formula  symmetry  method  remark  top zone-centre optical mode [cm⁻¹]
K3AuGe4  Pmmn  DFT (r2SCAN)  without LO-TO splitting  264
HfPdAs  P-62m  DFT (r2SCAN)  without LO-TO splitting  243
C15 HfZn₂  No. 227  DFT (r2SCAN)  without LO-TO splitting  279
Al₃B₄O₁₂Tm  No. 155  DFT (r2SCAN)  without LO-TO splitting  1345
BeCl₃Cs  No. 12  r2SCAN+rVV10  without LO-TO splitting  624
Ag₃HfNaSe₄  No. 215  r2SCAN+rVV10  without LO-TO splitting  240
BiInPd₂Zr₂  No. 122  DFT (r2SCAN)  without LO-TO splitting  198
BiInSe₃  No. 160  r2SCAN+rVV10  without LO-TO splitting  195
LaHfNbO6  P-31c  DFT (r2SCAN)  without LO-TO splitting  719
BaSb3  C2/m  r2SCAN+rVV10  without LO-TO splitting  168
La₂O₇Sc₂Sr  No. 139  DFT (r2SCAN)  has imaginary modes; without LO-TO splitting  705
CsMnP  No. 129  r2SCAN+rVV10  without LO-TO splitting  294